Simulation summary

Calculations on the initial uptake of RuO4 after the inhibitor benzotriazole (100 Pa; a layer with a one-molecule gap in each cell wherever it stays) on uncovered Ru(0001) compared with a SiOCH surrogate, methylated amorphous SiO2 carrying 2.8 Si-bound CH3 and 1.4 OH per nm² (precursor at 10 Pa) with transition-state theory on r²SCAN+rVV10 (no better than guessing on published processes) (remark: this method missed its lab check on sticking probabilities; first steps on ideal surfaces, not a film's selectivity; one patch of a glass that a learned potential made; the slab may have a lower form; this approach missed its lab check on selectivity; uptake on Ru(0001) may be too high; uptake on SiOCH may be too low) yield a log10 of the uptake rate on Ru(0001) over that on SiOCH (150 °C) of 13.2, a log10 of the uptake rate on Ru(0001) over that on SiOCH (250 °C) of 11.5 and a log10 of the uptake rate on Ru(0001) over that on SiOCH (350 °C) of 10.2.